CrGdO3 (Pnma) by a study of an altermagnet's splitting in HSE06 (with r2SCAN+U's k-mesh correction) → HSE06-calculated average altermagnetic (AM) splitting of opposite-spin bands 0.025 eV
PdCd (P4/mmm) by r2SCAN meta-GGA → bulk modulus K 129 GPa
ZrPbF8 (P422) by r2SCAN meta-GGA → net magnetic moment μ 0.0 μB/atom
Li4BeTeI4 (P3m1) by r2SCAN meta-GGA → atomic volume 26 Å^3/atom